bare Pt(111), tetrakis(dimethylamido)hafnium adsorbed on a full inhibitor layer of trimethoxy(propyl)silane (bound by Si(nPr)(OMe)3 → SiC6H15O3* + ½ H2; 1.8 per nm²), less one molecule per cell,, 1.67 nm² cell
functional: r2SCAN+rVV10
shortest distance from the molecule's N to the surface's Pt: 2.09 Å
shortest distance from the molecule's Hf to the surface's Pt: 2.77 Å
height of the precursor's Hf above the undisturbed layer's top heavy atom: -2.9 Å
net Bader charge of the adsorbed molecule: 0.60 e